Simulation summary

Zr2AlSi [Amm2] by r²SCAN => net magnetic moment 0.00 μB per atom
KLuCu3Ni3(P2O7)4 [P2] by r2SCAN+U => net magnetic moment 0.00 μB per atom